Calculated properties

Formula, Symmetry, System, Functional, Remark, Result
monoclinic ZrO2, -, "Sc(Zr)–N(O), charge +1, spin 1/2, on the O site with 3 Zr at a mean 2.09 Å, about C1 symmetry, nucleus: O with 3 Zr at 2.06 to 2.13 Å, 2.75 Å from the atom with the most spin", DD-PBE0 on HSE06 geometries, -, ¹⁷O isotropic hyperfine coupling constant -8.14 MHz; ¹⁷O dipolar hyperfine coupling T (A∥ = a_iso + 2T) -4.45 MHz; ¹⁷O quadrupole coupling constant -0.84 MHz; atomic spin population (Voronoi partitioning) 0.025 electrons
monoclinic HfO2, P21/c, "Mg on Hf's site next to N on O's site, charge 0, spin 1/2, on the O site with 3 Hf at a mean 2.08 Å, about C1 symmetry, nucleus: O with 1 N at 1.37 Å, 1 Mg at 2.16 Å and 1 Hf at 2.19 Å, 1.37 Å from the atom with the most spin", PBEsol on HSE06 geometries, -, ¹⁷O isotropic hyperfine coupling constant -8.17 MHz; ¹⁷O dipolar hyperfine coupling T (A∥ = a_iso + 2T) -33.4 MHz; ¹⁷O quadrupole coupling constant -11.5 MHz; atomic spin population (Voronoi partitioning) 0.194 electrons
alpha-Al2O3, R-3c, "F on O's site next to Zn on Al's site, charge +1, spin 1/2, about C1 symmetry, nucleus: O with 3 Al at 1.88 to 1.89 Å and 1 Zn at 2.17 Å, 2.57 Å from the atom with the most spin", DD-PBE0 on HSE06 geometries, -, ¹⁷O isotropic hyperfine coupling constant -10.5 MHz; ¹⁷O dipolar hyperfine coupling T (A∥ = a_iso + 2T) -8.01 MHz; ¹⁷O quadrupole coupling constant 2.90 MHz; atomic spin population (Voronoi partitioning) 0.043 electrons
beta-Ga2O3, -, "S(O)–Li(Ga), charge -1, spin 1/2, on the Ga site with 4 O at a mean 1.84 Å and the O site with 3 Ga at a mean 1.91 Å, about Cs symmetry, nucleus: O with 2 Ga at 1.79 to 1.84 Å and 1 Li at 1.82 Å, 2.86 Å from the atom with the most spin, mean of 2 alike", HSE, this charge is never the stable one, ¹⁷O isotropic hyperfine coupling constant -19.6 MHz; ¹⁷O dipolar hyperfine coupling T (A∥ = a_iso + 2T) -10.3 MHz; ¹⁷O quadrupole coupling constant -5.56 MHz; EFG asymmetry (Vxx − Vyy)/Vzz 0.70; atomic spin population (Voronoi partitioning) 0.061 electrons; s-orbital spin population in the atom's PAW sphere 0.003 electrons
HfZrO4, Pc, "Ti(Hf)–Sc(Hf), polar orthorhombic phase, Hf and Zr in alternate (001) planes, charge 0, spin 1/2, about C1 symmetry, nucleus: O with 1 Sc at 2.16 Å, 1 Ti at 2.16 Å, 1 Zr at 2.28 Å and 2 O at 2.40 to 2.48 Å, with the most spin", HSE, "a lower, rearranged state exists", ¹⁷O isotropic hyperfine coupling constant -50.2 MHz; ¹⁷O dipolar hyperfine coupling T (A∥ = a_iso + 2T) -119 MHz; ¹⁷O quadrupole coupling constant -13.1 MHz; EFG asymmetry (Vxx − Vyy)/Vzz 0.10; atomic spin population (Voronoi partitioning) 0.794 electrons; s-orbital spin population in the atom's PAW sphere 0.012 electrons
quartz (SiO2), P3221, "Te(O) defect, charge +1, spin 1/2, about C1 symmetry, nucleus: O with 2 Si at 1.62 to 1.63 Å, 3.13 Å from the atom with the most spin", HSE, -, ¹⁷O isotropic hyperfine coupling constant -5.00 MHz; ¹⁷O dipolar hyperfine coupling T (A∥ = a_iso + 2T) -2.96 MHz; ¹⁷O quadrupole coupling constant -5.59 MHz; EFG asymmetry (Vxx − Vyy)/Vzz 0.01; atomic spin population (Voronoi partitioning) 0.023 electrons; s-orbital spin population in the atom's PAW sphere 0.001 electrons